compound; space group; case; functional; remark; change of the net moment by a vacancy [μB]
Zn2SiSe4; I-42m, No. 121; neutral Se vacancy defect (VSe); r2SCAN meta-GGA; -; 0.00
CoTiO3; R-3; neutral O vacancy; r2SCAN meta-GGA; -; 0.00
K3NaSn3Se8; P4/nbm, No. 125; neutral Se vacancy defect (VSe); r2SCAN meta-GGA; -; 0.00
Fe2CoAl4; I4/mmm; neutral Co vacancy; r2SCAN meta-GGA; -; 1.72
scheelite-type sodium pertechnetate; -; neutral O vacancy defect (VO); r2SCAN meta-GGA; -; 0.00
Rb2Hg3Te4; Pbcn, No. 60; neutral Hg vacancy defect (VHg); r²SCAN+rVV10; -; 0.00
Ag4SiO4 (silver orthosilicate); P42/n, No. 86; neutral O vacancy defect (VO); HSE06 hybrid DFT; -; 0.00
Ti2Nb2C3; C2/m, No. 12; neutral C vacancy defect (VC); r2SCAN meta-GGA; -; 0.00
Ti2WO6; P-31m, No. 162; neutral Ti vacancy defect (VTi); r2SCAN meta-GGA; -; -4.05
ordered Cd0.75Zn0.25Se; P-43m, No. 215; neutral Cd vacancy defect (VCd); r²SCAN+rVV10; -; 0.00
Sr3GaP3; Cmce, No. 64; neutral Sr vacancy defect (VSr); r2SCAN meta-GGA; -; 0.00
TlSbTe2 (thallium antimony telluride); R-3m, No. 166; neutral Tl vacancy defect (VTl); r²SCAN+rVV10; -; 0.00
NiV3O8; P1, No. 1; neutral Ni vacancy defect (Va_Ni); r²SCAN+U; -; -4
ScNiGe; Pnma, No. 62; neutral Sc vacancy defect (VSc); r2SCAN meta-GGA; -; 0.00
FeAs3O9; Cc; neutral O vacancy; r²SCAN+U; -; 0.00
PaOs; Cmcm, No. 63; neutral Os vacancy defect (VOs); r2SCAN meta-GGA; -; 0.00
Sc5ZrN4; C2/m; neutral N vacancy; r2SCAN meta-GGA; -; 0.00
Zr2MnFe3; P63/mmc, No. 194; neutral Mn vacancy defect (VMn); r2SCAN meta-GGA; -; -2.76
Ca2NiTeO6; P21/c, No. 14; neutral O vacancy defect (VO); r2SCAN meta-GGA; -; 0.00
Pb3Bi2Te6; R-3m, No. 166; neutral Te vacancy defect (VTe); r²SCAN+rVV10; -; 0.00
KAuCd2; Cmcm, No. 63; neutral Cd vacancy defect (VCd); r2SCAN meta-GGA; -; 0.00
Sc2WO6; Pbcn; neutral W vacancy; r2SCAN meta-GGA; -; 0.00
LaPt2Si2; P4/nmm; neutral Pt vacancy; r2SCAN meta-GGA; -; 0.00
CsSmCdSe3; Cmcm, No. 63; neutral Se vacancy defect (VSe); r²SCAN+rVV10; 4f moments left out; 0.00